DFT results

According to r2SCAN+rVV10, a (10-10) slab of Bi2In6Ni (space group P-62m, hexagonal) (6.9 Å thick film) has a surface formation energy of 0.49 J/m².